Relaxed structures from a DFT study of the asymmetric 35.4° grain boundary (1 -4 1)/(-11 -4 5) (Σ27) in L12 Al3Li

They can include metastable forms and reference structures, such as a clean host or a free molecule. Learned potentials proposed many of the starting structures, and made any amorphous part.

A form of the boundary (285 Al and 95 Li atoms), relaxed in r2SCAN:
380
Lattice="13.2696 0 0.01 -6.0317 15.3541 -0.008 0.0097 -4.6343 30.7792" pbc="T T T"
Al 7.838 2.557 0.004
Al 9.047 5.129 0.007
Al -3.016 7.677 0
Al -0.577 12.79 -0.005
Li -0.611 1.858 0.482
Al 0.599 4.414 0.46
Li 1.801 6.97 0.461
Al 3.013 9.521 0.488
Li 4.22 12.087 0.49
Al 5.426 14.652 0.488
Al 4.221 1.135 0.907
Al 5.427 3.7 0.924
Al 6.631 6.259 0.931
Al 7.837 8.813 0.942
Al -4.218 11.368 0.93
Al -3.013 13.93 0.921
Li 9.044 0.431 1.446
Al 10.252 2.987 1.426
Li -1.811 5.545 1.43
Al -0.598 8.11 1.441
Li 0.607 10.654 1.428
Al 1.805 13.21 1.447
Al 0.603 -0.277 1.87
Al 1.798 2.286 1.862
Al 3.011 4.854 1.853
Al 4.211 7.396 1.887
Al 5.42 9.952 1.907
Al 6.626 12.521 1.891
Al 6.637 1.538 2.319
Li 7.857 4.126 2.311
Li -3.013 9.219 2.331
Al -1.785 11.79 2.309
Li -0.6 14.346 2.339
Al 9.043 6.677 2.357
Al 0.602 5.986 2.839
Al 11.446 0.86 2.855
Al -0.621 3.419 2.855
Al 1.822 8.528 2.857
Al 3.015 11.088 2.857
Al 4.207 13.667 2.857
Li 4.208 2.699 3.228
Li -4.247 12.955 3.23
Al 3.014 0.161 3.291
Al 5.407 5.275 3.281
Li 6.629 7.825 3.301
Al 7.819 10.371 3.296
Al 7.815 -0.561 3.789
Al 9.039 1.997 3.824
Al 10.215 4.545 3.791
Al -1.83 7.109 3.786
Al -0.607 9.666 3.805
Al 0.573 12.185 3.812
Li 0.628 1.273 4.198
Al 1.854 3.868 4.179
Li 5.431 11.558 4.233
Li 3.014 6.429 4.266
Al 4.277 8.95 4.326
Al 6.614 14.108 4.28
Al 6.639 3.134 4.519
Al -3.023 10.81 4.533
Al 5.398 0.588 4.641
Al -1.845 13.344 4.596
Al 7.804 5.659 4.659
Al 9.03 8.259 4.682
Al 11.42 2.412 5.21
Li -0.641 5.039 5.165
Li 1.796 10.024 5.207
Al 2.994 12.701 5.216
Li 10.19 -0.058 5.268
Al 0.578 7.526 5.272
Al 4.209 4.256 5.564
Al 7.83 12.002 5.581
Al -4.201 14.504 5.602
Al 3.109 1.723 5.725
Al 5.469 6.823 5.657
Al 6.773 9.425 5.79
Al 10.093 6.125 6.126
Li 0.422 13.813 6.055
Al 7.664 0.95 6.188
Li -1.883 8.607 6.151
Al 0.618 2.912 6.323
Al -0.929 11.285 6.375
Li 8.891 3.519 6.469
Al 4.285 10.599 6.495
Al -0.381 0.321 6.649
Al 1.78 5.419 6.604
Al 3.084 7.862 6.722
Al 5.309 13.332 6.678
Al 6.158 3.129 7.07
Al -3.61 10.627 7.05
Al 1.551 11.702 7.321
Al -2.207 13.707 7.254
Al 5.126 0.63 7.442
Al 7.318 5.925 7.384
Al -1.813 3.894 7.456
Al 8.736 8.188 7.476
Al 0.431 9.062 7.621
Al -0.66 6.475 7.712
Al 2.776 14.152 7.683
Li 4.498 5.501 7.951
Al 6.408 11.324 7.985
Al -4.767 13.124 7.978
Li 10.607 0.945 8.139
Li 2.321 0.626 8.239
Al 2.555 3.424 8.244
Li 5.909 8.447 8.361
Al 2.889 9.801 8.525
Al 0.019 2.254 8.707
Li 9.835 5.767 8.777
Li 0.054 13.443 8.815
Li 7.532 1.142 9.07
Al -2.328 11.767 9.063
Al 7.379 4.026 9.202
Li -2.242 8.882 9.171
Al 4.88 2.631 9.301
Li 8.507 10.307 9.344
Al -0.108 -0.304 9.425
Al 1.423 5.788 9.38
Al 4.842 13.576 9.455
Al 3.578 7.447 9.618
Al 9.793 3.059 9.816
Al 0.13 10.73 9.803
Al 2.424 12.252 9.798
Li -1.09 4.574 9.902
Al 8.365 7.721 10.188
Li 2.451 -1.373 10.347
Al 4.926 0.117 10.253
Al 6.046 6.261 10.283
Li 4.867 10.931 10.535
Al 7.227 12.449 10.465
Al 3.663 4.762 10.594
Li 0.06 7.998 10.641
Al 1.252 3.366 10.789
Al 9.676 0.422 10.878
Al -1.236 1.874 10.966
Al 2.418 9.586 11.045
Al 7.286 -0.961 11.15
Al -2.429 6.639 11.217
Al -1.16 12.866 11.298
Li 8.477 5.158 11.365
Al 6.047 3.704 11.524
Al -3.576 11.417 11.49
Al 7.254 9.857 11.643
Al 1.193 0.735 11.745
Li 3.616 2.184 11.685
Al 4.876 8.417 11.829
Li 12.043 -0.74 11.93
Al 2.381 6.951 11.992
Al 0.045 5.519 12.096
Al 3.657 13.182 12.055
Al 10.837 4.034 12.239
Al 8.456 2.533 12.348
Al -1.16 10.225 12.302
Li 1.213 11.759 12.264
Li -3.599 8.802 12.501
Al 6.066 1.113 12.559
Al 3.626 -0.367 12.697
Al 7.248 7.268 12.699
Al 1.208 -1.851 12.855
Li 4.842 5.829 12.898
Al 6.04 12.023 13.006
Al 2.428 4.358 13.079
Li -0.012 2.906 13.23
Al 3.652 10.577 13.207
Al 10.831 1.398 13.374
Al -1.197 7.666 13.449
Al 1.186 9.097 13.392
Li 8.475 -0.049 13.504
Al 6.062 -1.486 13.646
Al 9.677 6.176 13.666
Al 7.274 4.69 13.837
Li -2.387 12.392 13.804
Al 4.842 3.216 13.994
Al -4.821 10.91 13.964
Al 2.413 1.74 14.147
Li 6.065 9.431 14.157
Al 0.003 0.278 14.274
Al 3.636 7.977 14.297
Al 10.877 -1.187 14.453
Li 1.205 6.497 14.464
Al -1.198 5.048 14.599
Al 2.429 12.708 14.61
Al 0.002 11.247 14.74
Li 9.669 3.55 14.76
Al 7.279 2.083 14.899
Al -2.386 9.78 14.878
Li 4.848 0.607 15.068
Al 8.477 8.302 15.055
Al 2.418 -0.863 15.23
Al 6.06 6.823 15.217
Al 3.635 5.356 15.389
Li -6.015 13.034 15.381
Al 4.853 11.576 15.548
Al 1.211 3.89 15.562
Al -1.206 2.41 15.723
Li 2.422 10.105 15.71
Al 9.657 0.933 15.9
Al -0.008 8.63 15.879
Al 7.269 -0.534 16.038
Li -2.398 7.163 16.018
Al 4.842 -1.995 16.168
Al 8.469 5.665 16.179
Li 6.066 4.216 16.314
Al -3.606 11.9 16.325
Al 3.634 2.735 16.481
Al 7.268 10.435 16.504
Li 1.206 1.282 16.621
Al 4.858 8.973 16.631
Al 12.092 -0.197 16.814
Al 2.429 7.497 16.785
Al -0.003 6.023 16.941
Li 9.658 -1.679 16.974
Al -2.406 4.537 17.112
Al 1.209 12.199 17.132
Al 8.468 3.047 17.329
Li -1.204 10.762 17.274
Al 6.085 1.616 17.387
Al -3.56 9.315 17.404
Li 7.283 7.807 17.548
Al 3.619 0.136 17.571
Al 4.843 6.355 17.699
Al 1.231 -1.31 17.772
Li 2.429 4.884 17.88
Al 6.062 12.564 17.923
Al 0.023 3.445 18.079
Al 3.644 11.08 18.081
Al 1.205 9.6 18.22
Li 10.87 1.911 18.277
Al -1.185 8.18 18.43
Li 6.058 -1.046 18.514
Al 8.431 0.488 18.476
Al -3.567 6.679 18.539
Al 3.614 -2.469 18.723
Al 7.226 5.194 18.682
Al 4.89 3.762 18.786
Li -4.773 11.453 18.848
Al 2.395 2.296 18.949
Al 6.078 9.978 19.033
Al 0.017 0.856 19.135
Li 3.655 8.529 19.093
Al 10.847 -0.704 19.288
Al 1.224 7.009 19.254
Li -1.206 5.555 19.414
Al 8.43 -2.153 19.48
Al 9.699 4.074 19.561
Al -0.015 11.674 19.628
Al 4.853 1.127 19.733
Al 8.507 8.839 19.812
Al -2.405 10.291 19.901
Al 6.019 7.347 19.989
Li 7.21 2.715 20.137
Li 2.403 -0.219 20.243
Al 3.608 5.951 20.184
Al 0.044 -1.736 20.313
Li 4.82 12.086 20.431
Al 1.225 4.452 20.495
Al 2.345 10.595 20.525
Al -1.094 2.992 20.59
Li 8.361 6.139 20.876
Al 4.847 -1.539 20.98
Al 7.141 -0.017 20.975
Al -2.522 7.654 20.962
Al 3.693 3.266 21.16
Al 2.429 -2.863 21.323
Li -1.236 0.406 21.434
Al 5.848 4.925 21.398
Al 7.379 11.017 21.353
Al 2.391 8.082 21.477
Li 9.513 1.831 21.607
Al -0.108 6.687 21.577
Al 9.599 -1.054 21.715
Li -0.261 9.571 21.708
Li 7.217 -2.73 21.963
Li -2.564 4.946 22.001
Al 7.252 8.458 22.071
Al 4.382 0.912 22.254
Li 1.362 2.266 22.417
Al 4.716 7.289 22.534
Li 4.95 10.087 22.539
Li -3.336 9.768 22.639
Al 12.037 -2.411 22.8
Al 0.863 -0.611 22.793
Li 2.773 5.212 22.827
Al 4.495 -3.439 23.095
Al 7.931 4.238 23.066
Al 6.84 1.651 23.157
Al -1.465 2.525 23.302
Al 9.084 6.819 23.322
Al 2.145 10.083 23.336
Al -0.047 4.788 23.394
Al 9.478 -2.994 23.524
Al 5.72 -0.989 23.457
Al 10.881 0.086 23.728
Al 1.113 7.584 23.708
Al 1.962 -2.619 24.1
Al 4.187 2.851 24.056
Al 7.652 10.392 24.129
Al 5.491 5.294 24.174
Al 2.986 0.114 24.283
Li -1.62 7.194 24.309
Al 8.2 -0.572 24.403
Al 6.653 7.801 24.455
Li 9.154 2.106 24.627
Al -0.393 9.762 24.59
Li 6.849 -3.1 24.723
Al -2.822 4.588 24.652
Al 0.498 1.288 24.988
Al 1.802 3.89 25.121
Al 4.161 8.99 25.054
Al -0.559 -1.289 25.198
Al 3.062 6.457 25.215
Al 5.44 11.563 25.168
Al 6.692 3.187 25.506
Li -2.919 10.771 25.51
Al 4.277 -1.988 25.562
Li 5.475 0.689 25.571
Li 7.912 5.674 25.613
Al -4.149 8.301 25.569
Al -1.759 2.454 26.096
Al -0.533 5.054 26.12
Al 1.873 10.125 26.137
Al 9.116 -2.631 26.182
Al 10.294 -0.097 26.245
Al 0.632 7.579 26.259
Al 0.656 -3.396 26.498
Li 1.84 -0.845 26.545
Al 2.994 1.763 26.452
Li 4.257 4.284 26.512
Al 5.417 6.845 26.599
Li 6.643 9.44 26.58
Al 6.698 -1.473 26.966
Al 7.878 1.047 26.974
Al 9.101 3.604 26.992
Al -2.944 6.168 26.987
Al -1.768 8.716 26.954
Al -0.544 11.274 26.989
Li 11.518 -2.242 27.548
Al -0.548 0.342 27.482
Li 0.642 2.888 27.478
Al 1.864 5.438 27.497
Al 4.257 10.552 27.487
Li 3.063 8.014 27.55
Al 3.064 -2.954 27.921
Al 4.256 -0.375 27.922
Al 5.449 2.185 27.921
Al 6.669 4.727 27.939
Al 7.892 7.294 27.923
Al -4.175 9.853 27.923
Li 7.871 -3.633 28.44
Li 10.284 1.494 28.447
Al -1.772 4.036 28.422
Al 9.056 -1.077 28.469
Li -0.586 6.587 28.467
Al 0.634 9.175 28.459
Al 0.645 -1.808 28.887
Al 1.851 0.761 28.871
Al 3.06 3.316 28.891
Al 4.26 5.859 28.925
Al 5.473 8.427 28.917
Al 6.668 10.99 28.908
Al 5.466 -2.497 29.331
Li 6.664 0.059 29.35
Al 7.868 2.603 29.337
Li 9.082 5.168 29.348
Li -1.774 10.282 29.332
Al -2.981 7.726 29.352
Al 11.489 -0.655 29.848
Al -0.566 1.9 29.836
Al 0.639 4.454 29.848
Al 10.284 -3.217 29.857
Al 1.844 7.013 29.854
Al 3.05 9.578 29.871
Al 1.845 -3.939 30.29
Li 3.051 -1.374 30.288
Al 4.258 1.192 30.29
Li 5.47 3.743 30.317
Al 6.672 6.299 30.318
Li 7.882 8.855 30.296
Al 6.645 -4.634 30.779
Al -1.776 5.584 30.771

A form of the boundary (285 Al and 95 Li atoms), relaxed in r2SCAN:
380
Lattice="13.2696 0 0.0115 -6.0317 15.3541 -0.0027 -0.0359 -4.5777 30.7612" pbc="T T T"
Al -3.016 7.677 0
Li -0.612 1.855 0.483
Al 0.598 4.413 0.467
Li 1.801 6.972 0.468
Al 3.008 9.524 0.487
Li 4.22 12.091 0.486
Al 5.427 14.65 0.481
Al 4.225 1.134 0.91
Al 5.432 3.695 0.92
Al 6.637 6.254 0.922
Al 7.838 8.813 0.934
Al -4.216 11.372 0.923
Al -3.013 13.931 0.924
Li 9.046 0.429 1.445
Al 10.251 2.983 1.432
Li -1.812 5.547 1.437
Al -0.602 8.119 1.45
Li 0.601 10.663 1.436
Al 1.803 13.213 1.448
Al 1.8 2.282 1.863
Al 3.013 4.852 1.855
Al 4.214 7.4 1.887
Al 5.42 9.955 1.892
Al 6.628 12.525 1.879
Al -5.432 15.073 1.869
Al 6.642 1.535 2.324
Li 7.861 4.119 2.318
Li -3.015 9.225 2.335
Al -1.79 11.795 2.316
Li -0.598 14.344 2.344
Al 9.049 6.674 2.355
Al 0.599 5.994 2.843
Al 11.45 0.855 2.85
Al -0.618 3.419 2.852
Al 1.812 8.536 2.855
Al 3.014 11.091 2.854
Al 4.21 13.668 2.854
Li 4.207 2.697 3.226
Li -4.249 12.953 3.235
Al 3.018 0.159 3.291
Al 5.414 5.271 3.269
Li 6.633 7.824 3.274
Al 7.82 10.371 3.283
Al 7.819 -0.565 3.795
Al 9.04 1.984 3.835
Al 10.227 4.536 3.802
Al -1.832 7.115 3.801
Al -0.608 9.68 3.826
Al 0.585 12.191 3.82
Li 0.633 1.276 4.197
Al 1.848 3.877 4.183
Li 2.998 6.428 4.248
Li 5.439 11.56 4.208
Al 4.259 8.944 4.298
Al 6.613 14.108 4.278
Al 6.637 3.134 4.528
Al -3.031 10.816 4.548
Al 5.404 0.584 4.642
Al 7.811 5.655 4.646
Al -1.843 13.345 4.615
Al 9.026 8.259 4.677
Al 11.435 2.388 5.201
Li -0.636 5.041 5.174
Li 1.827 10.029 5.216
Al 3.015 12.702 5.216
Li 10.215 -0.089 5.284
Al 0.584 7.543 5.279
Al 4.198 4.262 5.563
Al 5.478 6.811 5.621
Al 7.803 11.995 5.574
Al -4.203 14.504 5.587
Al 3.111 1.728 5.717
Al 6.739 9.384 5.713
Al 10.087 6.144 6.137
Li 0.42 13.805 6.065
Al 7.665 0.938 6.194
Li -1.892 8.635 6.171
Al 0.632 2.906 6.328
Al -0.928 11.297 6.398
Li 8.877 3.519 6.454
Al 4.351 10.607 6.453
Al 1.775 5.445 6.639
Al -0.389 0.295 6.659
Al 3.098 7.853 6.699
Al 5.378 13.257 6.715
Al 6.158 3.142 7.077
Al -3.636 10.676 7.067
Al 1.562 11.687 7.328
Al -2.253 13.714 7.278
Al 5.103 0.646 7.437
Al -1.848 3.89 7.435
Al 7.334 5.911 7.361
Al 8.654 8.246 7.467
Al -0.687 6.482 7.708
Al 0.487 9.045 7.661
Al 2.8 14.14 7.664
Al 4.53 5.529 7.921
Li 6.496 11.146 8.004
Al -4.857 13.151 7.971
Li 10.592 0.968 8.139
Li 2.271 0.652 8.21
Li 5.797 8.3 8.234
Al 2.505 3.456 8.276
Al 2.986 9.836 8.499
Al -0.041 2.279 8.699
Li 9.801 5.794 8.775
Li 0.039 13.451 8.809
Li 7.512 1.141 9.059
Li -2.237 8.891 9.138
Al -2.324 11.781 9.087
Al 7.373 4.029 9.205
Al 4.851 2.66 9.287
Al 1.339 5.804 9.418
Li 8.602 10.344 9.403
Al -0.13 -0.26 9.454
Al 4.834 13.616 9.466
Li 3.507 7.454 9.566
Al 9.78 3.078 9.812
Al 0.117 10.754 9.803
Al 2.408 12.28 9.795
Al -1.141 4.647 9.872
Al 4.906 0.143 10.243
Al 8.308 7.751 10.161
Li 2.433 -1.337 10.327
Al 6.027 6.26 10.261
Al 3.618 4.818 10.547
Al 7.217 12.497 10.467
Li 4.825 10.986 10.576
Li 0.047 8.058 10.695
Al 1.2 3.381 10.781
Al 9.656 0.449 10.886
Al -1.259 1.909 10.979
Al 2.419 9.605 11.014
Al 7.262 -0.931 11.152
Al -2.462 6.67 11.185
Al -1.168 12.905 11.307
Li 8.436 5.196 11.361
Al 6.006 3.74 11.514
Al -3.573 11.47 11.52
Al 7.213 9.907 11.6
Li 3.592 2.227 11.669
Al 1.172 0.777 11.75
Al 4.853 8.426 11.765
Li 12.022 -0.712 11.934
Al 2.365 6.971 11.924
Al 0.014 5.547 12.128
Al 3.632 13.221 12.056
Al 8.42 2.568 12.329
Al 10.809 4.058 12.255
Al -1.176 10.267 12.308
Li 1.209 11.774 12.251
Li -3.623 8.849 12.462
Al 6.032 1.147 12.553
Al 3.602 -0.332 12.691
Al 7.234 7.305 12.697
Al 1.183 -1.822 12.846
Li 4.813 5.866 12.87
Al 6.019 12.061 13.012
Al 2.407 4.402 13.064
Li -0.037 2.928 13.249
Al 3.632 10.607 13.192
Al 10.803 1.43 13.373
Al -1.222 7.696 13.43
Al 1.17 9.121 13.371
Li 8.445 -0.011 13.506
Al 6.037 -1.458 13.646
Al 9.659 6.206 13.649
Al 7.25 4.725 13.827
Li -2.41 12.432 13.816
Al 4.813 3.253 13.991
Al -4.845 10.945 13.954
Al 2.389 1.779 14.143
Li 6.04 9.454 14.122
Al -0.019 0.313 14.273
Al 3.622 8 14.27
Al 10.852 -1.151 14.449
Li 1.195 6.542 14.444
Al -1.228 5.079 14.599
Al 2.407 12.735 14.595
Al -0.013 11.274 14.725
Li 9.641 3.579 14.77
Al 7.248 2.12 14.89
Al -2.41 9.813 14.862
Al 8.456 8.331 15.032
Li 4.823 0.648 15.062
Al 2.4 -0.818 15.232
Al 6.038 6.849 15.21
Li -0.005 -2.286 15.381
Al 3.614 5.391 15.381
Al 4.828 11.6 15.53
Al 1.191 3.932 15.552
Al -1.227 2.45 15.73
Li 2.405 10.134 15.7
Al 9.638 0.968 15.9
Al -0.02 8.661 15.872
Al 7.241 -0.493 16.038
Li -2.412 7.203 15.992
Al 4.822 -1.954 16.167
Al 8.457 5.702 16.163
Li 6.034 4.24 16.318
Al -3.623 11.932 16.313
Al 3.607 2.781 16.492
Al 7.248 10.469 16.489
Li 1.188 1.327 16.64
Al 4.839 9.002 16.619
Al 12.074 -0.164 16.808
Al 2.415 7.528 16.771
Li 9.639 -1.651 16.946
Al -0.021 6.057 16.935
Al -2.43 4.575 17.113
Al 1.191 12.239 17.116
Al 8.45 3.085 17.332
Li -1.217 10.793 17.256
Al 6.059 1.66 17.391
Al -3.574 9.351 17.389
Li 7.266 7.853 17.513
Al 3.596 0.174 17.57
Al 4.821 6.379 17.698
Al 1.21 -1.279 17.75
Li 2.416 4.916 17.892
Al 6.046 12.603 17.916
Al -0.005 3.476 18.065
Al 3.626 11.113 18.071
Al 1.196 9.635 18.209
Li 10.851 1.933 18.3
Al -1.191 8.214 18.433
Li 6.019 -0.993 18.511
Al 8.405 0.515 18.454
Al -3.58 6.723 18.507
Al 7.214 5.235 18.634
Al 3.596 -2.44 18.706
Al 4.863 3.81 18.838
Li -4.794 11.494 18.828
Al 2.375 2.356 18.997
Al 6.057 10.005 19.012
Li 3.636 8.554 19.093
Al 10.801 -0.688 19.242
Al 0.016 0.875 19.162
Al 1.222 7.041 19.248
Li -1.208 5.585 19.401
Al 8.397 -2.123 19.455
Al 9.69 4.112 19.577
Al -0.034 11.712 19.61
Al 4.809 1.177 19.748
Al 8.488 8.873 19.783
Al -2.428 10.333 19.876
Al 6.029 7.401 19.981
Li 7.181 2.724 20.067
Li 2.403 -0.204 20.186
Al 3.611 5.963 20.215
Al 0.012 -1.715 20.295
Li 4.795 12.118 20.435
Al 1.201 4.521 20.501
Al 2.322 10.638 20.519
Al -1.079 3.03 20.601
Al 8.369 6.135 20.89
Al -2.551 7.704 20.95
Al 4.821 -1.499 20.967
Al 7.112 0.028 20.959
Li 3.722 3.327 21.196
Al 2.394 -2.835 21.296
Al 5.889 4.978 21.344
Al 7.358 11.041 21.308
Li -1.374 0.438 21.359
Al 2.377 8.121 21.475
Li 9.466 1.89 21.624
Al -0.144 6.752 21.557
Al 9.552 -1 21.675
Li -0.283 9.64 21.703
Li 7.189 -2.669 21.953
Li -2.572 4.988 21.987
Al 7.27 8.503 22.063
Al 4.243 0.946 22.263
Li 1.432 2.482 22.528
Al 4.723 7.325 22.486
Li -3.363 9.813 22.623
Li 4.958 10.13 22.552
Al 12.085 -2.369 22.791
Li 0.733 -0.364 22.758
Al 2.699 5.253 22.841
Al 4.429 -3.358 23.098
Al 6.742 1.736 23.101
Al 7.916 4.299 23.054
Al -1.426 2.535 23.295
Al 9.077 6.892 23.327
Al 2.126 10.135 23.325
Al 5.666 -0.905 23.434
Al -0.106 4.871 23.401
Al 9.481 -2.933 23.484
Al 10.865 0.106 23.695
Al 1.07 7.64 23.685
Al 1.85 -2.475 24.047
Al 4.131 2.929 24.063
Al 5.454 5.337 24.123
Al 7.618 10.487 24.103
Al 2.878 0.175 24.309
Li -1.649 7.263 24.308
Al 8.156 -0.516 24.364
Al 6.597 7.875 24.434
Li 9.121 2.146 24.591
Al -2.859 4.638 24.625
Al -0.437 9.843 24.568
Li 6.809 -3.024 24.697
Al 0.49 1.398 25.049
Al 4.117 9.053 25.045
Al 1.751 3.971 25.141
Al 11.432 -3.723 25.175
Al -0.575 -1.213 25.189
Al 3.03 6.52 25.199
Al 4.214 -1.92 25.546
Li 5.402 0.753 25.546
Al 6.645 3.239 25.483
Li -2.987 10.87 25.478
Li 7.864 5.741 25.588
Al -4.206 8.393 25.561
Al 9.072 -2.563 26.147
Al -1.797 2.523 26.085
Al -0.582 5.126 26.116
Al 1.825 10.198 26.12
Al 10.259 -0.035 26.214
Al 0.592 7.648 26.234
Al 0.615 -3.326 26.484
Al 2.97 1.838 26.464
Li 4.231 4.354 26.514
Li 1.789 -0.779 26.554
Al 5.381 6.904 26.579
Li 6.596 9.506 26.565
Al 6.643 -1.409 26.942
Al 7.836 1.101 26.936
Al -1.812 8.797 26.927
Al 5.442 -4.007 26.97
Al 9.061 3.666 26.961
Al -2.998 6.246 26.96
Li 11.478 -2.172 27.527
Al -0.592 0.411 27.479
Li 0.596 2.958 27.488
Al 1.815 5.51 27.493
Li 3.022 8.084 27.536
Al 4.211 10.623 27.471
Al 3.018 -2.887 27.908
Al 4.215 -0.31 27.908
Al 5.417 2.245 27.907
Al 6.63 4.787 27.919
Al 7.847 7.363 27.91
Al -4.221 9.927 27.912
Li 7.827 -3.563 28.418
Al 9.018 -1.013 28.446
Li 10.244 1.556 28.427
Al -1.821 4.108 28.407
Li -0.633 6.662 28.444
Al 0.587 9.246 28.438
Al 12.66 -4.292 28.893
Al 0.6 -1.744 28.883
Al 1.809 0.826 28.87
Al 3.015 3.381 28.875
Al 4.216 5.929 28.907
Al 5.429 8.499 28.899
Al 5.426 -2.431 29.314
Li 6.628 0.118 29.326
Al 7.831 2.663 29.312
Li 9.04 5.234 29.325
Al -3.022 7.799 29.33
Li -1.817 10.352 29.317
Al 10.241 -3.15 29.839
Al 11.444 -0.591 29.839
Al -0.61 1.969 29.828
Al 0.592 4.527 29.84
Al 1.797 7.086 29.842
Al 3.004 9.648 29.852
Al 1.802 -3.869 30.281
Li 3.009 -1.31 30.276
Al 4.221 1.258 30.275
Li 5.427 3.81 30.294
Al 6.63 6.369 30.295
Li 7.841 8.927 30.279
Al 6.599 -4.578 30.761
Al 7.807 -2.022 30.765
Al 9.014 0.547 30.766
Al -1.821 5.657 30.758
Al -0.614 8.226 30.759
